First-principles data

At the transition-state theory on HSE06-D3(BJ)//r2SCAN+rVV10 level, the reaction [C5H7O2]* + Hf(OtBu)4 → OtBu* + [C5H7O2]Hf(OtBu)3 (Hf(OtBu)4 = tetrakis(tert-butoxo)hafnium) at a full inhibitor layer of acetylacetone (enol) (bound by Hacac + NH2* → C5H7O2* + NH3; 3.4 per nm²), less one molecule per cell, on a-Si3N4 slab terminated by NH2 (4.3 nm⁻²) and NH (4.3 nm⁻²) (1.16 nm² cell, gas at 10 Pa) (remark: not checked against measurements; crowded by its periodic images; from a constrained structure, not a true saddle; its edge-sharing tetrahedra may be unusually reactive; one patch of a glass that a learned potential made; the slab has a lower form; with estimated vibrations) shows a log10 of the forward rate constant from the adsorbed state (s⁻¹) at 250 °C of -38.5.

According to transition-state theory on ωB97M-V//r2SCAN+rVV10, the reaction [C2F3O2]* + Ru(EtCp)2 → EtCp* + [C2F3O2]Ru(EtCp) (Ru(EtCp)2 = bis(ethylcyclopentadienyl)ruthenium) at a full inhibitor layer of CF3COOH (bound by CF3COOH + OH* → C2O2F3* + H2O; 3.4 per nm²), less one molecule per cell, on amorphous SiO2 with 4.1×10¹⁴ OH/cm² (1.45 nm² cell, gas at 10 Pa) (remark: not checked against measurements; a higher saddle may lie on the way; from a constrained structure, not a true saddle; one patch of a glass that a learned potential made; the slab has a lower form; with estimated vibrations) has a log10 of the forward rate constant from the adsorbed state (s⁻¹) at 250 °C of -15.1.